DFT results

Formula & Space group & System & Theory & Remark & Result & measured \\
\hline
ordered Ta$_{0.5}$Nb$_{0.5}$NiSi & Pmn2$_{1}$ & at a pressure of 4 GPa & r²SCAN+SOC & - & electronic density of states near the Fermi level (within about 0.4 eV) 0.555 states/eV per atom & - \\
Ca$_{3}$HfCrO$_{7}$ & I4mm & - & DFT-r2SCAN & - & electronic density of states near the Fermi level (within about 0.4 eV) 0.243 states/eV per atom; spin polarization P close to the Fermi level 99.66 %; maximum atom-resolved spin moment 1.995 μ_B & - \\
TaCoSe$_{5}$ & Cmcm & +2.25% axial strain in the [100] direction & rev-vdW-DF2 & - & electronic density of states near the Fermi level (within about 0.4 eV) 0.714 states/eV per atom & - \\
MoCrSb4 & Cm & +2.4% biaxial strain in the (001) plane, other dimensions held & HISS & - & electronic density of states near the Fermi level (within about 0.4 eV) 0.309 states/eV per atom; maximum atom-resolved spin moment 3.809 μ_B & - \\
MoSn2 & P6222 & - & TM & - & electronic density of states near the Fermi level (within about 0.4 eV) 0.484 states/eV per atom & - \\
CuNiO$_{2}$ & C2/m & - & vdW-DF-cx & - & electronic density of states near the Fermi level (within about 0.4 eV) 0.541 states/eV per atom; maximum atom-resolved spin moment 0.663 μ_B & - \\
Ir$_{3}$CuAl$_{4}$ & I4/mmm & I4/mmm ordered phase, 42% dissimilar pairs & HSEsol & - & electronic density of states near the Fermi level (within about 0.4 eV) 0.189 states/eV per atom & - \\
WRe$_{2}$S$_{2}$Se$_{2}$Te$_{2}$ & P3m1 & - & r²SCAN+rVV10 & - & electronic density of states near the Fermi level (within about 0.4 eV) 0.516 states/eV per atom & - \\
Au$_{2}$Cu$_{7}$Sn$_{3}$ & P3m1 & - & TM & - & electronic density of states near the Fermi level (within about 0.4 eV) 0.336 states/eV per atom & - \\
AuCu3-type UPb3 & Pm-3m & - & DFT (LDA) & - & electronic density of states near the Fermi level (within about 0.4 eV) 2.066 states/eV per atom; maximum atom-resolved spin moment 2.278 μ_B & ordered moment 1.7 μB (AuCu3 type, for U, neutron diffraction or Mössbauer) \\
Ca4Au2O & P21/m & - & DFT-HSE06 & - & electronic density of states near the Fermi level (within about 0.4 eV) 0.349 states/eV per atom & - \\
Ga$_{4}$B$_{3}$N$_{6}$Sb & R3m & - & DFT-r2SCAN & - & electronic density of states near the Fermi level (within about 0.4 eV) 0.085 states/eV per atom & - \\
La$_{4}$Bi$_{3}$Te & Fmmm & - & MS-PBEl & - & electronic density of states near the Fermi level (within about 0.4 eV) 0.341 states/eV per atom & - \\
NbMoSn2S8 & C2/m & - & BEEF-vdW & - & electronic density of states near the Fermi level (within about 0.4 eV) 0.461 states/eV per atom & - \\
Ni$_{2}$PSb$_{2}$Cl & P2$_{1}$ & - & DFT-r2SCAN & - & electronic density of states near the Fermi level (within about 0.4 eV) 0.353 states/eV per atom & - \\
CrSnO2 & P63/mmc & spins up-up-down-down & DFT-HSE06 & - & electronic density of states near the Fermi level (within about 0.4 eV) 0.073 states/eV per atom; maximum atom-resolved spin moment 2.911 μ_B; energy relative to the ferromagnetically initialized state 0.219 meV per Cr atom & - \\
Ti$_{2}$Co$_{3}$NiAl$_{10}$ & Amm2 & +1.6% axial strain in the [010] direction & DFT-r2SCAN & - & electronic density of states near the Fermi level (within about 0.4 eV) 0.433 states/eV per atom; elastic strain energy 2.775 meV per atom; uniaxial stress (+ tensile, − compressive) 3.844 GPa & - \\
LiNbIrAl & P-42m & +1.6% biaxial strain in the (100) plane, other dimensions held & r²SCAN+SOC & - & electronic density of states near the Fermi level (within about 0.4 eV) 0.193 states/eV per atom & - \\
W3MoGe2Si6 & Pm & +3% uniaxial strain along [010] & rSCAN & - & electronic density of states near the Fermi level (within about 0.4 eV) 0.130 states/eV per atom & - \\
C12H12Cl4AuN2 & P-1, no. 2 & - & HSE06+D3(BJ) & doubtful: a missing or small moment may come from starting with too little spin, or none & electronic density of states near the Fermi level (within about 0.4 eV) 0.087 states/eV per atom & - \\
V$_{3}$As$_{2}$ & P4/m & - & optB88-vdW+SOC & - & electronic density of states near the Fermi level (within about 0.4 eV) 0.870 states/eV per atom; maximum atom-resolved spin moment 1.494 μ_B; maximum absolute site-resolved orbital moment m$_{orb}$ 0.014 μ_B & - \\
Ti$_{2}$Ni$_{12}$Si$_{7}$ & P$\bar{3}$ & - & DFT-PBEsol & - & electronic density of states near the Fermi level (within about 0.4 eV) 0.575 states/eV per atom & - \\
TiVNi$_{2}$Si$_{4}$ & P4/mmm & P4/mmm ordered phase, 33% dissimilar pairs & MS0 & - & electronic density of states near the Fermi level (within about 0.4 eV) 0.494 states/eV per atom; spin polarization P close to the Fermi level 7.98 %; maximum atom-resolved spin moment 0.988 μ_B & - \\
TaMnSe$_{5}$ & P2$_{1}$/m & spin-polarized, FM & PBEsol+SOC & - & electronic density of states near the Fermi level (within about 0.4 eV) 0.367 states/eV per atom; maximum atom-resolved spin moment 3.453 μ_B; maximum absolute site-resolved orbital moment m$_{orb}$ 0.027 μ_B & - \\
Co$_{2}$Ag$_{2}$CuRu & C2/m & - & DFT-PBEsol & - & electronic density of states near the Fermi level (within about 0.4 eV) 0.944 states/eV per atom; spin polarization P close to the Fermi level -39.67 %; maximum atom-resolved spin moment 1.852 μ_B & - \\
Ti$_{2}$Co$_{3}$Si & P6$_{3}$/mmc & - & DFT-HSE06 & - & electronic density of states near the Fermi level (within about 0.4 eV) 0.553 states/eV per atom; isotropic shear modulus μ (Hill approximation) 84.12 GPa; polycrystalline Young's modulus (Hill) 224.5 GPa; C11 420.2 GPa; C12 93.68 GPa; C13 147.0 GPa & - \\
Zr2TiPt4Si4 & Immm & +2.4% uniaxial strain along [010] & DFT-PBEsol & - & electronic density of states near the Fermi level (within about 0.4 eV) 0.414 states/eV per atom; elastic strain energy 6.346 meV per atom; uniaxial stress (+ tensile, − compressive) 5.345 GPa & - \\
ZrW$_{2}$AlC$_{2}$ & P6$_{3}$/mmc & constrained to the TiW$_{2}$AlC$_{2}$ lattice & LAK & - & electronic density of states near the Fermi level (within about 0.4 eV) 0.395 states/eV per atom & - \\
CaCoRuGe$_{2}$ & C2 & - & vdW-DF3-opt2 & doubtful: the average over energy may be far from the value at the Fermi level itself, and can even change the other way & electronic density of states near the Fermi level (within about 0.4 eV) 0.575 states/eV per atom & - \\
Ta3ReS6Se2 & Imm2 & - & HISS & - & electronic density of states near the Fermi level (within about 0.4 eV) 0.270 states/eV per atom & - \\
InNiF$_{6}$ & R$\bar{3}$ & spin-polarized, FM & DFT-r2SCAN & - & electronic density of states near the Fermi level (within about 0.4 eV) 0.311 states/eV per atom; spin polarization P close to the Fermi level 98.66 %; maximum atom-resolved spin moment 0.961 μ_B & - \\
Ca$_{3}$Ta$_{2}$O$_{3}$Se$_{4}$ & P6$_{3}$ & - & DFT-HSE06 & doubtful: the average over energy may be far from the value at the Fermi level itself, and can even change the other way & electronic density of states near the Fermi level (within about 0.4 eV) 0.223 states/eV per atom & - \\